According to r2SCAN+rVV10, an α-In2Se3-structured In2O3 single layer (relaxation started from the polar configuration with the tetrahedral metal site below the octahedral one) (remark: not checked against measurements; the polar form has no barrier to reversal; another form is lower than the polar one) has a minimum bond length d(In–O) for In in 4-fold coordination of 2.00 Å, a longest In–O bond length (4-fold coordinated In) of 2.09 Å, a minimum bond length d(In–O) for In in 6-fold coordination of 2.09 Å and a longest In–O bond length (6-fold coordinated In) of 2.36 Å.